DFT results

Crystal & Symmetry & Theory & C$_{44}$ [GPa] & Polycrystalline Poisson's ratio ν (Hill average) & Speed of sound (longitudinal, polycrystalline) [km/s] & Polycrystalline transverse sound velocity [km/s] & Debye temperature derived from elastic moduli [K] \\
\hline
Ga$_3$HgIr$_4$ & P4/mmm & PET-MAD-S 1.6 (machine-learned potential) & 67.75 & 0.359 & 4.161 & 1.952 & 267.0 \\
HgCdSTe & R3m & DFT (r2SCAN) & 11.38 & 0.367 & 3.189 & 1.462 & 157.1 \\
Cs2InH4F & P4/mmm & SevenNet-0 (machine-learned potential) & 8.64 & 0.239 & 2.892 & 1.693 & 194.5 \\
MnU$_2$ & P6/mmm & PET-OMat-S (machine-learned potential) & 85.62 & 0.343 & 3.938 & 1.923 & 252.7 \\